r2SCAN meta-GGA run on Y3ScIr4 [P4/mmm], 193Ir Mössbauer spectrum finished: mean isomer shift δ with respect to metallic iridium = 1.28 mm/s
r2SCAN meta-GGA run on Zr₂B [No. 160] finished: intraband plasma frequency = 3.22 eV, rms Fermi velocity ⟨v_F²⟩^(1/2) = 3.40 ×10⁵ m/s, resistivity–mean free path product (ρλ) = 17.9 ×10⁻¹⁶ Ω m², minimum plasma frequency = 1.70 eV, maximum plasma frequency = 3.76 eV, ρ_0λ along the best axis = 13.6 ×10⁻¹⁶ Ω m²
r2SCAN meta-GGA run on Al₂GaCa [No. 62] finished: ρλ figure of merit along the worst transport axis = 74.2 ×10⁻¹⁶ Ω m²
r2SCAN+rVV10 run on La₄AsTeSe₂ [No. 10] finished: ε_2 at 0.5 eV excluding the intraband (Drude) term = 44, ε_2 at 0.75 eV excluding the intraband (Drude) term = 14, ε_2 at 1 eV excluding the intraband (Drude) term = 5.3, ε_2 at 1.25 eV excluding the intraband (Drude) term = 2.6, ε_2 at 1.5 eV excluding the intraband (Drude) term = 1.9, ε_2 at 2 eV excluding the intraband (Drude) term = 2.0
r2SCAN meta-GGA run on Au₄Cu₅Ta [No. 123] (remark: elastically unstable) finished: volumetric mass density = 14.7 g/cm³
r2SCAN meta-GGA run on ZrTaSb [I4/mmm] finished: second-order elastic constant C11 = 165 GPa, second-order elastic constant C12 = 139 GPa, second-order elastic constant C13 = 98.2 GPa, second-order elastic constant C33 = 274 GPa, second-order elastic constant C44 = 41.1 GPa, second-order elastic constant C66 = 133 GPa
HSE06 hybrid DFT run on BiSbTe₃ [No. 11] finished: calculated energy band gap = 0.80 eV
r2SCAN+rVV10 run on BiSrSb [No. 11] finished: reflectance (λ = 450 nm) = 50 %, reflectance (λ = 550 nm) = 54 %, reflectance (λ = 633 nm) = 58 %, reflectance (λ = 650 nm) = 58 %
r2SCAN+rVV10 run on La4GaAsSe2 [P2/m] finished: color coordinate L* = 60, CIELAB red-green coordinate a* = -1, b* (CIELAB color) = -1, metric chroma C*_ab = 2
r2SCAN meta-GGA run on ZnRhMn [No. 8] finished: normalized volume derivative of the magnetic moment, (V/M)(dM/dV) = 0.55, inverse volume compressibility = 148 GPa
r2SCAN meta-GGA run on Ru₃MoY₂ [No. 166] finished: ρλ figure of merit along the worst transport axis = 13.1 ×10⁻¹⁶ Ω m², transport spin polarization = 14 %
r2SCAN meta-GGA run on Ni₁₆Hf₆Si₇ [No. 225] finished: elastic shear modulus = 117 GPa, Young's modulus E = 296 GPa, Poisson ratio = 0.27, volumetric mass density = 10.1 g/cm³, inverse volume compressibility = 215 GPa, elastic anisotropy (universal index) = 0.01
r2SCAN meta-GGA run on Ir₂VTi [No. 38] finished: formation energy = -0.78 eV per atom
r2SCAN meta-GGA run on AlPd₆Ni [No. 65] finished: formation energy = -0.30 eV per atom
r2SCAN+U run on V₅MgO₁₂ [No. 1] finished: B_0 = 69 GPa
r2SCAN meta-GGA run on Al₄Cu₄Ca₃ [No. 217] finished: Ca 3d partial density of states at the Fermi level per eV per Ca atom = 0.93, Cu 3d partial density of states at the Fermi level per eV per Cu atom = 0.10, Al 3p partial density of states at the Fermi level per eV per Al atom = 0.69
r2SCAN meta-GGA run on Al₅Cu₄Ca₂ [No. 69] finished: optical absorption per unit volume of a small spherical particle in water between 400 and 700 nm = 17 μm²/μm³, optical absorption per unit volume of a small spherical particle in water between 700 and 1350 nm = 4.9 μm²/μm³
r2SCAN meta-GGA run on NiP₄ [No. 14] finished: reflectance (λ = 450 nm) = 42 %, reflectance (λ = 550 nm) = 36 %, reflectance (λ = 633 nm) = 35 %, reflectance (λ = 650 nm) = 35 %
r2SCAN with spin–orbit coupling run on Na₆S₂O₈IF [No. 225] finished: r²SCAN bandgap including SOC = 5.78 eV
r2SCAN meta-GGA run on CuNi₂Zr₂ [No. 71] finished: Zr-site V_zz = -1.72 ×10²¹ V/m², Zr quadrupolar asymmetry parameter η_Q = 0.72, Zr NQCC (absolute value) = 7.31 MHz, frequency of the uppermost Zr NQR line = 2.02 MHz, Ni-site V_zz = 5.08 ×10²¹ V/m², Ni quadrupolar asymmetry parameter η_Q = 0.36
r2SCAN+U+rVV10 run on MnK₄Br₆ [No. 167] finished: in-plane (ab) electron effective mass = 0.43 m₀, c-axis electron effective mass = 0.39 m₀
r2SCAN meta-GGA run on FeCrB₃ [No. 63] finished: formation energy = -0.31 eV per atom
r2SCAN meta-GGA run on ordered Ga₀.₅Al₀.₅P [No. 160] finished: mean Bader effective charge Q_B of Ga = 0.91 e, mean Bader effective charge Q_B of Al = 2.19 e, mean Bader effective charge Q_B of P = -1.55 e
r2SCAN meta-GGA run on K3Ac2CdO6 [C2/m] finished: formation energy = -2.17 eV per atom